Simulation summary

Crystal & Symmetry & Case & Method & Remark & D(E) averaged from about 0.4 eV below to about 0.4 eV above EF [states/eV per atom] \\
\hline
Si5C & P-4m2 & neutral vacancy on the Si sublattice (site 2 of 6), periodic cell with 48 atoms & LDA & doubtful & 0.134 \\
monoclinic tungsten diphosphide & - & P-site Sn (8-fold site), 1 in every 24 substituted & r²SCAN+SOC & - & 0.316 \\